Computed values

Q: What does PBE give for zinc-blende SnGe (P = 4.5 GPa)?
A: The density of states at the Fermi level is 0.015 states/eV per atom.

Q: What does PBEsol+U give for Ti2GaCuS6 (space group #123) (remark: doubtful)?
A: The density of states at the Fermi level is 0.392 states/eV per atom.